DFT results

[HSE12+SOC] LiVPtCd in F-43m, cubic: calculated VBM–CBM gap = 0.71 eV
[SCAN] V2Pt6B in Fm-3m: magnetization M = 0.55 μB/atom
[DFT-HSE06] NbV8Mo in C2/m: mean density of states in a window of roughly ±0.2 eV centred on E_F = 1.013 states/eV per atom
[r2SCAN+rVV10] TaVTi2Se8 in P-1, triclinic: E_f = -1.11 eV/atom
[PBEsol+D3(BJ)] Mg2Sn2SiO8 in C2/m: hole effective mass (harmonic mean over directions) = 2.181 m_e
[DFT-HSE06] CaHfN2 in P4/nmm, tetragonal: ρ = 6.557 g cm⁻³, average nearest-neighbor distance ⟨d_NN⟩ = 2.109 Å, lattice parameter along the a axis = 3.916 Å, lattice parameter c = 8.143 Å, avg. NN distance at the Ca site (5 neighbors) = 2.686 Å
[CHGNet 0.3.0 (machine-learned potential)] Sc4SnSe3 in Cmmm, orthorhombic, (010)-plane biaxial strain: -1.5%: E_strain = 4.193 meV atom⁻¹, mean in-plane normal stress in the tension-positive convention = -2.170 GPa
[PET-OMAD-S (machine-learned potential)] Ti5In3 in Cmmm, orthorhombic: min. optical phonon freq. at Γ (imag. as negative) = 93.95 cm⁻¹
[mBEEF] C8H18N2S4 in C2/m, monoclinic (remark: doubtful: it includes the strain energy of another functional's geometry): E_f = -0.14 eV/atom
[DFT-r2SCAN] Ga2In2B2AsSb5 in Pmm2, at 3 GPa (remark: doubtful: the gap is so narrow that the bands may be crossed or inverted): calculated VBM–CBM gap = 0.09 eV
[rVV10] C18H4Cl4As4S4 in P-1, triclinic (remark: doubtful: the cells may differ in a second way, such as a distortion that only some of them made, so their differences needn't come from the stated change): conduction-band effective mass = 2.42 m_e
[DFT-HSE06] Ag2HfSO6 in Fm-3m, cubic, under 10 GPa pressure: average volume per atom = 9.9 Å3/atom
[DFT-r2SCAN] In3Al3P2As4 in P3m1, +1.5% biaxial strain in the (0001) plane, other dimensions held: conduction-band effective mass = 0.08 m_e
[DFT-r2SCAN] MgZn2O3 in P3m1, trigonal, +2.4% strain along [11-20], no Poisson relaxation (remark: without LO-TO splitting): highest phonon wavenumber at q = 0 (without LO–TO splitting) = 614 cm⁻¹
[rVV10] C18H22As2O4 in P-1 (remark: without LO-TO splitting): highest phonon wavenumber at q = 0 (without LO–TO splitting) = 3307 cm⁻¹
[DFT-PBEsol] Co3Rh2PtNi2 in Cm, monoclinic: average volume per atom = 12.0 Å3/atom
[DFT-HSE06] Cs2GeClBr3 in Immm, orthorhombic, (001)-plane biaxial strain: -1%: conduction-band effective mass = 0.19 m_e
[PET-OMat-S (machine-learned potential)] MnNiCu5 in Cm, monoclinic (remark: not the ground state): E_f = 0.06 eV/atom
[DFT-PBEsol] Fe4PtPd in F-43m, cubic: mean density of states in a window of roughly ±0.2 eV centred on E_F = 0.734 states/eV per atom, DOS spin polarization near E_F = -5.90 %, G_Hill = 99.52 GPa, VRH Young's modulus = 258.3 GPa, C11 = 321.1 GPa, C12 = 158.9 GPa
[DFT-PBEsol] MoMn3Pd12 in P4/mmm, at 1.5 GPa: average volume per atom = 14.3 Å3/atom
[DD-r2SCANH] LiLuS2 in R-3m, rhombohedral, (0001)-plane biaxial strain: -3%: calculated VBM–CBM gap = 3.21 eV
[PBEsol+DMFT] FeB in P-6m2, hexagonal, +1.5% strain applied along the [1-100] axis: largest paramagnetic-state d-shell local moment at long times = 0.187 Bohr magnetons, largest instantaneous d-shell magnetic moment = 1.643 Bohr magnetons, quasiparticle mass enhancement 1/Z = 1.395
[BEEF-vdW] MgHg3Se4 in Pc, monoclinic, -1% strain applied along the [001] axis: calculated VBM–CBM gap = 0.00 eV
[PET-OMat-S+D3(BJ) (machine-learned potential)] ScAlPAs in Cm, monoclinic: bulk modulus B = 48 GPa